With HSE12, we obtain for a BaAg2GeS4(001) slab (I222) (d_slab = 11.9 Å) an ionization potential (IP) of 5.9 eV. With r2SCAN+rVV10, we obtain for the barium yttrium hafnium oxide Ba3YHf2O9 (P-3m1) a N(E) within ~0.4 eV of E_F of 0.686 states/eV per atom. With r2SCAN, we obtain for Ag8Sn3 (C2/m) an a-axis lattice constant of 9.447 Å, a lattice constant b of 4.250 Å and a unit-cell parameter c of 10.81 Å. Calculations on a two-dimensional structure of GeSSe (Pmm2) (layer count 3) with LDA (remark: doubtful) yield a work function of 4.5 eV. With PBEsol, we obtain for the Mn-Pd-Ni compound Mn2PdNi9 (P4/mmm) a compression modulus of 203 GPa. Calculations on Si3C (P-3m1) with r2SCAN-L yield a N(E) within ~0.4 eV of E_F of 0.151 states/eV per atom. Calculations on N substituting for O in Mg3ZnO4 (P-43m) (1 in 16) with r2SCAN yield an a-axis lattice constant of 4.567 Å, a mean dopant-site bond length (CN = 4) of 2.022 Å and a change in average atomic volume of 0.785 %. Calculations on a Co-for-Si substitution (Co_Si) in orthorhombic beryllium silicon nitride (Pna21) (substitution level 1/8) with LDA yield a total spin moment m_s of the cell of 0.997 μB and a maximum site-projected spin moment of 0.691 μB.